Simulation summary

HfO2 in Pbcn
functional: r²SCAN shifted to the HSE06 gap
photon energy hν at the 1 per micron onset of direct absorption: 6.70 eV
calculated energy difference ΔE (absorption onset minus band gap): 0.28 eV
photon energy hν at the 10 per micron onset of direct absorption: 7.04 eV
direct absorption coefficient at 589 nm: 0.00 per μm
theoretical maximum power conversion efficiency of a 0.5 μm thick solar cell from direct absorption: 0.0 %

C14H12O6S3 in C2/c
functional: r²SCAN+rVV10
electron density-of-states effective mass: 2.7 m0
electron effective density of states (Nc) at 300 K: 1.1e+20 cm⁻³
energy separation between the two lowest conduction bands: 0.21 eV
valence-band hole effective mass: 2.5 m0
hole DOS mass mdh: 5.5 m0
hole effective density of states (Nv) at 300 K: 3.3e+20 cm⁻³

C7H6N2O3 in P21/c
functional: r²SCAN+rVV10
atomic volume: 10 A^3/atom

Y2Cu2O2SeS in P4mm
functional: r2SCAN meta-GGA
modulus of the sulfur nuclear quadrupole coupling e²Qq/h: 3.25 MHz
highest S NQR frequency: 1.62 MHz

Nb4ZnGaC2 in P-6m2
functional: r2SCAN meta-GGA
electric field gradient Vzz at Zn: -7.93 ×10²¹ V/m²
asymmetry parameter η of the Zn EFG tensor: 0.00
modulus of the zinc nuclear quadrupole coupling e²Qq/h: 23.4 MHz
highest Zn NQR frequency: 7.02 MHz
electric field gradient Vzz at Ga: -14.0 ×10²¹ V/m²
asymmetry parameter η of the Ga EFG tensor: 0.00

ScZr3Ru4 in Pmmm
functional: r2SCAN meta-GGA
N(EF): 0.25 per eV per atom

ScMgIr4Ga2 in P4/mmm
functional: r2SCAN meta-GGA
mean Bader atomic volume of scandium: 8.7 Å3
mean Bader atomic volume of magnesium: 4.6 Å3
mean Bader atomic volume of iridium: 20.3 Å3
mean Bader atomic volume of gallium: 10.8 Å3

CuAuF6 in P21/c
functional: r²SCAN+U
energy above hull (E_hull): 34 meV atom⁻¹
ρ: 5.84 g/cm^3
ΔEf with SOC: -1.382 eV atom⁻¹

ScIrZn2 in I4/mmm
functional: r2SCAN meta-GGA
modulus of the zinc nuclear quadrupole coupling e²Qq/h: 14.4 MHz
highest Zn NQR frequency: 4.33 MHz

Y3Ir2Cu in Pnma
functional: r2SCAN meta-GGA
electric field gradient Vzz at Cu: 6.31 ×10²¹ V/m²
asymmetry parameter η of the Cu EFG tensor: 0.19
modulus of the copper nuclear quadrupole coupling e²Qq/h: 33.6 MHz
highest Cu NQR frequency: 16.9 MHz

La6Ag5In in Cmmm
functional: r2SCAN meta-GGA
Drude plasma frequency: 3.19 eV
vF,rms: 3.82 ×10⁵ m/s
ρλ: 20.1 ×10⁻¹⁶ Ω m²
lowest plasma frequency ωp: 3.13 eV
largest principal plasma frequency: 3.22 eV
best-axis ρλ: 19.8 ×10⁻¹⁶ Ω m²

K2Na2Gd4Nb2O13 in C2/c
functional: r²SCAN shifted to the HSE06 gap
zero-frequency electronic refractive index: 1.90
high-frequency dielectric constant: 3.60
n at 589 nm: 1.93
optical birefringence (λ → ∞): 0.013
589 nm birefringence: 0.015
Abbe number: 40

BaMgPt2Sn in I-4m2
functional: r2SCAN meta-GGA
DOS at the Fermi level (SOC included): 0.50 per eV per atom

Y2ScRh4Ge3 in P-4m2
functional: r2SCAN meta-GGA
mean Bader atomic volume of yttrium: 15.6 Å3
mean Bader atomic volume of scandium: 10.8 Å3
mean Bader atomic volume of rhodium: 21.5 Å3
mean Bader atomic volume of germanium: 17.6 Å3

Y6PtTe5 in C2/m
functional: r²SCAN+rVV10
bulk modulus B0: 53 GPa

V2O3F in Imma
functional: r²SCAN+U
electric field gradient Vzz at F: -8.67 ×10²¹ V/m²
asymmetry parameter η of the F EFG tensor: 0.41